First-principles data

Ca2GeS4 [P21/m], -2.4% uniaxial strain along [001] by PBEsol => calculated bandgap 1.95 eV